{"formula": "fluorinated rutile SnO2(110), with 4.7 terminal F and 4.7 bridging F per nm²", "case": "recoil ejection of O from the surface, single recoil event of 9.171 eV, O knocked outward at 0° to the surface normal, starting 2.02 Å below the highest atom, 3 O-Sn bonds to the substrate, 1.29 nm² supercell at 0 K", "xc": "r2SCAN molecular dynamics", "peak retarding force on the recoiling oxygen atom [eV/Å]": 7.16, "upward shift of the oxygen atom where the force is largest [angstrom]": 1.42, "ejection angle from the surface normal as the O clears the surface [°]": 26, "lateral kinetic energy of the O atom as it clears the surface [eV]": 0.21, "slab KE as O clears the surface [eV]": 0.42, "displacement of the most displaced slab atom as the oxygen atom clears the surface [angstrom]": 0.52}